DFT results

HSE06 (partly with r²SCAN force constants) + T-matrix and Boltzmann transport predicts that the oxygen monovacancy (V_O) in α-alumina (R-3c, #167) (neutral, 1e20 defects/cm³, averaged over directions) (remark: the same calculation in r2SCAN missed its lab check; a lower structure may have been missed; this charge state may not be the stable one) has a κL reduction at 300 K of 10 % and an extra thermal resistivity at T = 300 K of 3.0 m K/kW.